{"formula": "Bi4Se5Te", "sg": "C2/m", "case": "sheet, 1 layer", "xc": "DFT-LDA", "electron affinity [eV]": 5.3}
{"formula": "ordered Ta0.5Nb0.5As0.5P0.5(010) slab", "sg": "Imm2, no. 44", "case": "3.4 Å thick", "xc": "GGA-PBE", "electron affinity [eV]": 4.7}
{"formula": "LiNbS3(11-20) slab", "sg": "R-3, no. 148", "case": "9.2 Å thick", "xc": "HSE06@PBE", "electron affinity [eV]": 5.0}
{"formula": "Pb2SnSe2Te(010) slab", "sg": "Imm2, no. 44", "case": "6.2 Å thick", "xc": "AM05", "electron affinity [eV]": 3.2}